Calculated properties

crystal & symmetry & functional & remark & formation enthalpy [eV atom⁻¹] \\
\hline
PbCsIBr$_2$ & Cmc2$_1$, no. 36 & PBEsol & - & -1.34 \\
CaH2PbO2Br2 & Cm & r2SCAN & - & -1.72 \\
Co$_2$La$_3$Si$_2$N$_3$ & I4/mmm, no. 139 & r2SCAN & - & -1.22 \\
SrMn2F6 & C2/m & r²SCAN+rVV10 & not the ground state; doubtful: it includes the strain energy of another functional's geometry & -3.33 \\